Computed values

crystal  space group  system  theory  avg. dopant–NN distance (20 neighbors) [Å]  change in average atomic volume [%]
tetragonal La2BiO2  I4/mmm  substitutional tantalum impurity at the bismuth site (Ta(Bi)), 1 in 5  r²SCAN  3.876  5.415